First-principles data

| Formula | Symmetry | Method | Volume [Å3/atom] |
|---|---|---|---|
| yttrium scandium oxide YScO3 | R3c | DFT (PBEsol) | 12.6 |